Simulation summary

With r²SCAN+rVV10, we obtain for AlRu4Ti3 in Fmmm a density of states within about 0.4 eV of the Fermi level of 0.421 states/eV per atom.